First-principles data

[DFT (r2SCAN)] monoclinic Y₂Fe₂CSn₂ [No. 12]: volume = 19 Å³ per atom
[DFT (PBEsol)] V4C3 [R-3m], (11-20) surface, 5.8 Å film: density of states N(E) averaged over approximately EF ± 0.2 eV = 0.750 states/eV per atom
[GW (G0W0 from r²SCAN)] Ca2HfO4 [Pbam], (100) surface, 5.7 Å film: theoretical direct band gap = 3.652 eV
[hybrid DFT (HSE06)] monoclinic K₃TaNb₂O₉ [No. 6], substitutional N on the O site (N_O) (site 3 of 9), 1 in 18: theoretical widest band gap in the vicinity of the Fermi level = 1.274 eV, theoretical gap between the highest occupied and lowest unoccupied levels = 1.274 eV, total magnetic moment per cell = 1 μ_B, maximum atom-resolved spin moment = 0.691 μ_B
[DFT (PBEsol)] tetragonal GaAl₂P₂Sb (100) [No. 119], 10.0 Å film: theoretical VBM–CBM gap = 0.3 eV
[PET-OMAD-S (machine-learned potential)] orthorhombic In₃GaAs₃Sb [No. 25], substitutional Si on the As site (Si_As) (next to 2 Ga and 2 In), 1 in 12: substitution energy E_sub = 1.1 eV
[EAM (force field)] monoclinic Pt₃Pd₇ [No. 12]: GH = 61.77 GPa, Young's modulus (Voigt–Reuss–Hill average) = 171.0 GPa, ν (Hill average) = 0.385, polycrystalline P-wave velocity = 4.671 km/s, speed of sound (shear waves, polycrystal) = 2.024 km/s, Debye temperature (elastic) = 278.2 K
[DFT (r2SCAN)] Ge3Si2 [Imm2], neutral Ge interstitial, 30-atom cell: greatest distance moved by any host atom = 0.171 angstrom
[TM] orthorhombic Sn₅PbSiO₈ [No. 44], far pair: theoretical widest band gap in the vicinity of the Fermi level = 1.398 eV, theoretical gap between the highest occupied and lowest unoccupied levels = 1.398 eV
[SG4] orthorhombic Nb₃WMo₂ [No. 74] (remark: doubtful: it includes the strain energy of another functional's geometry): E_form = -0.1 eV/atom
[hybrid DFT (HSE06)] Na3PuO4 [Fmmm], neutral Na vacancy (site 3 of 3), 32-atom cell: theoretical widest band gap in the vicinity of the Fermi level = 1.563 eV, theoretical gap between the highest occupied and lowest unoccupied levels = 0.040 eV, total magnetic moment per cell = 11 μ_B, maximum atom-resolved spin moment = 3.176 μ_B
[HISS] Cs2NaFeCl6 double perovskite [Fm-3m], (110) surface, 10.9 Å film: maximum atom-resolved spin moment = 4.260 μ_B
[DFT (r2SCAN)] monoclinic AgBi₂S₃F (010) [No. 11], 9.8 Å film: mean NN distance = 2.460 angstrom, distance between the top and bottom atomic planes of the slab = 8.783 angstrom, shortest nearest-neighbor distance = 2.108 angstrom
[hybrid DFT (HSE06)] CoC4N2H4Cl2, neutral N-on-C antisite in a sheet, 26-atom cell (remark: doubtful): electron affinity (EA) = 3.7 eV
[DFT (r2SCAN)] triclinic CuWO₄ (100), 13.9 Å film (remark: not the ground state): specific surface energy = 3.0 J/m2
[DFT (r2SCAN)] orthorhombic TaRu₃Co₂Al₄ (010) [No. 38], 4.2 Å film (remark: doubtful): specific surface energy = 2.4 J/m2